DFT results

[transition-state theory on ωB97M-V//r2SCAN+rVV10 (no better than guessing on published processes)] H-passivated Ge(100)-2×1 surface (one H per dimer atom) relative to amorphous SiO₂ with 4.1 OH groups per nm², initial uptake of B2H6 with no inhibitor, precursor at 10 Pa (remark: r2SCAN+rVV10 missed its lab check on sticking probabilities; first steps on ideal surfaces, not a film's selectivity; one patch of a glass that a learned potential made; the slab has a lower form; this approach missed its lab check on selectivity; uptake on H-terminated Ge is rough): log10 of the uptake rate on H-terminated Ge over that on SiO2 (400 °C) = -3.9, log10 of the uptake rate on H-terminated Ge over that on SiO2 (500 °C) = -3.2, log10 of the uptake rate on H-terminated Ge over that on SiO2 (600 °C) = -2.8